| Crystal | System | Theory | Remark | Isotropic ¹⁷⁷Hf hyperfine coupling a [MHz] | Axial ¹⁷⁷Hf hyperfine coupling b (A∥ = a + 2b) [MHz] |
|---|---|---|---|---|---|
| monoclinic HfO₂ | Rhᵢ defect, charge +2, spin 1/2, about Ci symmetry, nucleus: Hf with 7 O at 2.04 to 2.24 Å, 7.03 Å from the atom with the most spin, mean of 2 alike | HSE06 hybrid DFT | hardly checked against measurements for such a metal; the isotropic part lacks core polarization | 1.60 | 0.10 |